First-principles data

With r2SCAN, we obtain for the (-111) surface of Ca3Ga3N5 in P-1 a γ_surf of 1.2 J/m2. With r2SCAN+rVV10, we obtain for a (021) slab of monoclinic YSb15Br48 in Cm a γ_surf of 0.2 J/m2. With r2SCAN, we obtain for a (114) slab of orthorhombic W2B3 in Imm2 a γ_surf of 2.8 J/m2. Calculations on a (010) slab of triclinic LiGeSbTe3 in P1 with r2SCAN yield a γ_surf of 0.3 J/m2.